First-principles data

freestanding (111)-oriented monoclinic ZrO$_{2}$ (P21/c) thin film with a thickness of 5 cation layers, biaxially strained by +3%, no adsorbates / r2SCAN+rVV10 (remark: not checked against measurements) / mean bond length in cation plane 1 from each surface, averaged over both sides: 2.110 angstrom / mean bond length in cation plane 2 from each surface, averaged over both sides: 2.156 angstrom / mean bond length in cation plane 3 from each surface, averaged over both sides: 2.155 angstrom